First-principles data

* MgZnPb2Br8 in C2/m, No. 12, -1.5% [010] uniaxial strain: r²SCAN+D3(BJ) distance from Mg to its farthest first-shell neighbor 2.705 Å, strain averaged over the two transverse directions 0.331 %
* BeMg3Te4 in Cm, -1% uniaxial strain along [010]: DFT (r2SCAN) distance from Mg to its farthest first-shell neighbor 2.852 Å, strain averaged over the two transverse directions 0.273 %
* MgB2C2 in Pnnm, No. 58, at p = 15 GPa: DFT (r2SCAN) distance from Mg to its farthest first-shell neighbor 2.374 Å, volume strain εV -9.668 %
* MgSbO2F in P2_1/m, No. 11, -2% [001] uniaxial strain: r²SCAN+rVV10 distance from Mg to its farthest first-shell neighbor 2.129 Å, strain averaged over the two transverse directions 0.873 %